Calculated properties

At the r2SCAN level, Cu3NbSe3S in R3m shows a C11 of 75.4 GPa, a C12 of 22.4 GPa, a C13 of 25.1 GPa, a C33 of 63.7 GPa, a C44 of 29.6 GPa and a C14 of 7.2 GPa.